VZr2Se3Te3 (P3m1, no. 156); PBE+D3(BJ); density 6.418 g/cm³; mean distance to the nearest neighbour 2.684 Å; lattice constant a 3.695 Å; lattice constant c 18.67 Å; mean distance from the Zr site to its 6 nearest neighbours 2.770 Å
TaAs (I41md), -1.5% biaxial strain in the (110) plane; PET-OMat-S (machine-learned potential); lowest optical phonon at the zone centre (negative if imaginary) 125.8 cm⁻¹
WCs2Cl6 (Fm-3m, no. 225), lattice parameters set to Rb2WCl6 values; PBEsol; bulk modulus 21 GPa
TiBr2, ultrathin sheet, -1.2% uniaxial strain along the shortest lattice vector; PBEsol; electron affinity 4.0 eV
YScN2 (P4/mmm); LAK; volume 13 Å³ per atom
luzonite-type In3GaAs4 (P-43m); PBE; volume 28 Å³ per atom
tetragonal ZrOS, (001)-plane biaxial strain: -1%; SevenNet-l3i5 (machine-learned potential); energy relative to the unstrained cell 2.384 meV/atom; mean in-plane stress, positive in tension -2.730 GPa
AlGa4NP4 (R3m, no. 160); PBEsol+D3 (remark: doubtful: it includes the strain energy of another functional's geometry); energy of formation -0.4 eV per atom
Zr2GeSiO8 (R3m, no. 160), pressurized to 6 GPa; LDA; calculated smallest direct gap 4.661 eV
HfSSe (P-3m1, no. 164), P-3m1-type order, 38% pairs of dissimilar atoms; r²SCAN+D3(BJ); energy of formation -1.7 eV per atom
InB3N3P (P3m1, no. 156); PBE+D3(BJ); energy of formation 0.4 eV per atom
SiGe (P3m1, no. 156); MS2; calculated smallest direct gap 0.998 eV